Within DFT-r2SCAN, SrMg2Sn2O7 (I4/mmm) is found to have a splitting of the top two valence bands of 0.02 eV.
Within r²SCAN+SOC, CsLiTl2Cl8 (R32) is found to have a valence-band spin splitting of 11 meV, a valence-band linear Rashba/Dresselhaus spin-splitting coefficient of 0.10 eV Å and a conduction-band spin splitting of 0.00 meV.
Bi2MnSe4 (C2/m) was studied in r²SCAN+rVV10, where its compression modulus equals 49 GPa.
intermetallic Hf6ZrNb (Amm2, orthorhombic) was studied in DFT-r2SCAN, where its L* (CIELAB colour) equals 80, its CIE a* equals 1, its b* equals 5 and its chroma in the CIE L*a*b* colour space equals 5.
Within DFT-r2SCAN, silver gold antimonide (AgAu6Sb) (Fmmm, orthorhombic) is found to have a mean imaginary part of the interband dielectric function from 800 to 2500 nm of 51.
Within r²SCAN+SOC, NbVGa (Imma) is found to have a magnetocrystalline anisotropy energy per unit volume of 0.026 MJ/m³ and a magnetocrystalline anisotropy energy of 0.0073 meV per magnetic atom.
NiAsO2 (R-3m, rhombohedral) was studied in r²SCAN+U, where its magnitude of C_Q(As) equals 2.85 MHz, its highest As NQR frequency equals 1.43 MHz, its V_zz at the O nucleus equals 7.21 ×10²¹ V/m², its (V_xx − V_yy)/V_zz at the O site equals 0.00, its magnitude of C_Q(O) equals 4.46 MHz and its highest O NQR frequency equals 1.34 MHz.
Within r²SCAN+U, double perovskite Sr2NiIrO6 (P2_1/c, monoclinic) is found to have a dE_g/dP of -2.5 meV/GPa, a calculated change in band gap per unit volumetric strain of 0.38 eV, a calculated direct band gap deformation potential ∂E_g,dir/∂ln V of 0.35 eV, a fractional change in magnetic moment per fractional change in volume of 0.15 and a bulk modulus (K) of 150 GPa.
Within DFT-r2SCAN, yttrium nickel silicide (Y3Ni7Si4) (C2/m, monoclinic) is found to have a reflectivity (450 nm) of 49 %, a reflectivity (550 nm) of 53 %, a reflectivity (633 nm) of 55 % and a reflectivity (650 nm) of 55 %.
Sr2NiRhZn6 (Fm-3m) was studied in DFT-r2SCAN, where its interband part of Im ε(ω) at a photon energy of 0.5 eV equals 21, its interband part of Im ε(ω) at a photon energy of 0.75 eV equals 10, its interband part of Im ε(ω) at a photon energy of 1 eV equals 12, its interband part of Im ε(ω) at a photon energy of 1.25 eV equals 15, its interband part of Im ε(ω) at a photon energy of 1.5 eV equals 11 and its interband part of Im ε(ω) at a photon energy of 2 eV equals 9.7.
Within DFT-r2SCAN, BiIn2TeO8 (Cmmm, orthorhombic) is found to have an average atomic basin volume of bismuth from Bader analysis of 15.8 Å³, an average atomic basin volume of indium from Bader analysis of 11.7 Å³, an average atomic basin volume of tellurium from Bader analysis of 8.7 Å³ and an average atomic basin volume of oxygen from Bader analysis of 13.7 Å³.
lithium magnesium ruthenium oxide (Li3Mg2RuO6) (C2/m, monoclinic) was studied in r²SCAN shifted to the HSE06 gap, where its refractive index at 589 nm normal to the ab plane equals 2.14, its RI at 589 nm (along a) equals 2.25 and its n (E ∥ b, λ = 589 nm) equals 2.29.
Within DFT-r2SCAN, PbBi3O7 (C2221) is found to have a closest Pb–O contact distance of 2.14 Å and a closest Bi–O contact distance of 2.20 Å.
Within r²SCAN+rVV10, thallium cerium indium sulfide (Tl4Ce3InS8) (R-3m, rhombohedral) is found to have a saturation magnetization of 0.026 T and a spin polarization at the Fermi level of 24 %.
LiPdGeO4 (Imma, orthorhombic) was studied in DFT-r2SCAN, where its m_h* along b equals 3.7 m₀, its a-axis hole effective mass equals 4.6 m₀ and its c-axis hole effective mass equals 9.9 m₀.
LaCe2Ge (P21/m) was studied in DFT-r2SCAN, where its magnetic moment equals 0.00 μB/atom.
rubidium mercury platinum bromide (Rb2HgPtBr6) (Fm-3m, cubic) was studied in r²SCAN+rVV10, where its mean Bader charge on rubidium atoms equals 0.88 e, its mean Bader charge on mercury atoms equals 0.40 e, its mean Bader charge on platinum atoms equals 0.51 e and its mean Bader charge on bromine atoms equals -0.45 e.
Within DFT-r2SCAN, ScAlCO (R-3m, rhombohedral) is found to have a shear modulus of 130 GPa, an elastic modulus of 316 GPa, a Poisson's ratio (μ) of 0.22, a D_calc of 3.58 g/cc, a bulk modulus (K) of 185 GPa and a universal anisotropy index A^U of 0.05.
Within DFT-r2SCAN, Sr2CeTcO6 (P21/c) is found to have a largest magnetic moment from the spin density integrated over an atomic sphere of 1.66 Bohr magnetons, an average spin splitting in the highest 1 eV of occupied states of 0.006 eV, an average spin splitting in the lowest 1 eV of unoccupied states of 0.007 eV and an energy of the most stable non-altermagnetic spin configuration with respect to the most stable altermagnetic one of 0.8 meV per magnetic atom.
cesium platinum vanadium sulfide (Cs2PtVS4) (Fddd, orthorhombic) was studied in DFT-HSE06, where its maximum magnitude of the atomic-sphere moment μ(Pt) equals 0.36 Bohr magnetons.
Within r²SCAN+U, thallium uranium tungsten oxide (Tl2U3WO12) (P-1, triclinic) is found to have a number of electrons in occupied 6s states per Tl atom of 1.9, an occupied Tl 6s band centre relative to the VBM of -3.79 eV, a number of electrons in occupied 6p states per Tl atom of 0.4, an occupied Tl 6p band centre relative to the VBM of -3.12 eV, a number of electrons in occupied 6d states per U atom of 1.6 and an occupied U 6d band centre relative to the VBM of -4.01 eV.
Within r²SCAN+rVV10, SrPdBi2 (Cmcm) is found to have an interband part of Im ε(ω) at a photon energy of 3 eV of 9.4 and an interband part of Im ε(ω) at a photon energy of 5 eV of 7.0.
Within DFT-r2SCAN, Heusler Fe2TiSn is found to have a bulk-to-shear modulus ratio of 1.78, a longitudinal wave velocity of 5.38 km/s, a shear wave velocity of 3.05 km/s, a Debye-averaged speed of sound of 3.39 km/s, a Debye temperature of 415 K and a minimum lattice thermal conductivity of 1.1 W/(m K).
NaReH2Cl8 (P-1, triclinic) was studied in r²SCAN+rVV10, where its number of electrons in occupied 5d states per Re atom equals 4.8, its occupied Re 5d band centre relative to the VBM equals -3.81 eV, its number of electrons in occupied 1s states per H atom equals 0.4, its occupied H 1s band centre relative to the VBM equals -6.06 eV, its number of electrons in occupied 3p states per Cl atom equals 5.3 and its occupied Cl 3p band centre relative to the VBM equals -2.78 eV.
Within DFT-r2SCAN, intermetallic Y2Au3Al5 (Ibam, orthorhombic) is found to have a density of states at the Fermi energy of 0.36 per eV per atom.
C9H6FNO2 (P2_1/c, monoclinic) was studied in r²SCAN+rVV10, where its mean Bader charge on carbon atoms equals 0.33 e, its mean Bader charge on hydrogen atoms equals 0.26 e, its mean Bader charge on oxygen atoms equals -1.25 e, its mean Bader charge on nitrogen atoms equals -1.36 e and its mean Bader charge on fluorine atoms equals -0.70 e.
Within DFT-r2SCAN, MgNiAu2 (P4/mmm) is found to have a formation energy of -0.31 eV/atom.
Within DFT-r2SCAN, La2Ag6Zn3 (P-62m) is found to have a mean Bader charge on lanthanum atoms of 1.51 e, a mean Bader charge on silver atoms of -0.42 e and a mean Bader charge on zinc atoms of -0.17 e.
Within r²SCAN shifted to the HSE06 gap, lanthanum yttrium neptunium oxide (LaY2NpO8) (P2/m, monoclinic) is found to have a calculated absorption onset relative to the band gap of 0.61 eV, a photon energy at which the direct absorption coefficient reaches 10 μm⁻¹ of 2.52 eV, an α at 589 nm (direct transitions only) of 2.4 per μm and a photovoltaic efficiency limit of a 0.5 μm film from direct optical transitions of 17.4 %.
SrAg2InGa (Imm2) was studied in DFT-r2SCAN, where its C44 equals 20.3 GPa, its C55 equals 23.5 GPa and its C66 equals 13.7 GPa.
Within r²SCAN+rVV10, Li3AgAt4 (I-42m, tetragonal) is found to have a m_n* parallel to the (001) plane of 0.24 m₀ and an electron effective mass along the c axis of 0.26 m₀.
intermetallic Hf3NiZn2Al3 (P-62m, hexagonal) was studied in DFT-r2SCAN, where its V_zz at the Hf nucleus equals -14.1 ×10²¹ V/m², its (V_xx − V_yy)/V_zz at the Hf site equals 0.03, its magnitude of C_Q(Hf) equals 1151 MHz, its highest Hf NQR frequency equals 247 MHz, its V_zz at the Ni nucleus equals -1.85 ×10²¹ V/m² and its (V_xx − V_yy)/V_zz at the Ni site equals 0.00.